Simulation summary

## amorphous InGaZnO4 of low density (4.75 g/cm³), In atom (bonded to 5 O at 1.97 to 2.47 Å), defect-free, quenched sample 1
DFT (r2SCAN) results
remark: such values missed their lab check, which had only other elements; a learned potential made the glass
quadrupole coupling C_Q of ¹¹⁵In: -379 MHz
field-gradient asymmetry η: 0.82